Within hybrid DFT (HSE06), N on O's site next to interstitial H in monoclinic HfO2 in P21/c (charge +1, spin 1/2, on the O site with 3 Hf at a mean 2.08 Å, about C1 symmetry, nucleus: Hf with 6 O at 2.03 to 2.21 Å and 1 N at 2.50 Å, 2.5 Å from the atom with the most spin) (remark: this charge is never the stable one) is found to have a N↑ − N↓ in the atom's Voronoi cell of 0.022 electrons, a p-projected spin magnetization within the atom's PAW sphere of 0.003 electrons and an atomic d spin population ρd (PAW sphere) of 0.011 electrons.
Se_Si in diamond cubic Si (charge +1, spin 1/2, about Td symmetry, nucleus: Si with 4 Si at 2.36 Å, 5.83 Å from the atom with the most spin, mean of 12 alike) was studied in hybrid DFT (HSE06), where its N↑ − N↓ in the atom's Voronoi cell equals 0.006 electrons, its s-orbital spin population in the atom's PAW sphere equals 0.001 electrons and its p-projected spin magnetization within the atom's PAW sphere equals 0.001 electrons.
V_Si in 3C-SiC in F-43m (3C polytype, charge -1, spin 3/2, about Td symmetry, nucleus: C with 3 Si at 1.83 Å, with the most spin, mean of 4 alike) was studied in r2SCAN on HSE06 geometries, where its N↑ − N↓ in the atom's Voronoi cell equals 0.601 electrons.